First-principles data

## HfPtAu<sub>2</sub> [P4/mmm, #123]
BEEF-vdW results
formation energy from the elements: -0.36 eV/atom

## CsN3 [R-3m]
r²SCAN results
calculated bandgap: 4.27 eV